First-principles data

When ZrPtIn intermetallic (space group P-62c) is calculated with DFT-r2SCAN, the average partial charge on zirconium by Bader partitioning is 1.70 e, the average partial charge on platinum by Bader partitioning is -1.86 e and the average partial charge on indium by Bader partitioning is 0.16 e.